Calculated properties

| Formula | Case | Theory | Remark | Result |
|---|---|---|---|---|
| SiCl2CH2CHCH2* → CH2CHCH2* + SiCl2* on Co/Si-terminated CoSi2(110) | - | harmonic transition-state theory on RPBE//rev-vdW-DF2 | - | log10 of the forward rate constant in s⁻¹ (200 °C) 1.3; log10 of the forward rate constant in s⁻¹ (300 °C) 3.3; log10 of the forward rate constant in s⁻¹ (400 °C) 4.7; log10 of the backward rate constant in s⁻¹ (300 °C, per site at unit coverages) 6.5 |
| antiparallel bilayer of CdI2-type CaCl2 in AbC CbA stacking | sites labeled bottom to top, uppercase for anions and lowercase for cations | HSE06-D3(BJ) on r²SCAN+rVV10 geometries | not checked against measurements; sensitive to the layer spacing, which this method didn't relax | energy relative to AbC AcB stacking 91.03 meV per unit cell |
| bare Si(100), with buckled dimers (p(2×2)) | gain peak (mostly the umbrella of CH3 bonded to N) in the infrared difference spectrum (after less before, reacting groups only, field normal to the surface, 20 cm-1 line width) of the step SiMe3(NMe2) → SiMe3* + NMe2*, 1.2 nm² cell | r²SCAN+rVV10 | not checked against measurements; the product may have lower forms | infrared intensity gained (per cell, as that of one line of the same height) 4.3 km/mol |
| TS2 of HF-mediated Ti-N bond scission in aqueous solution for the TiF3-NH2 cluster (oxidised Ti nitride surface model) | 3 further explicit waters, etchant at 1 mol/L, a path on which the metal first binds the new group; at this point: Ti-N breaks | B3LYP-D4/C-PCM | - | Ti-N distance (bond to the leaving group) 3.037 Å; magnitude of the imaginary frequency 126 cm-1 |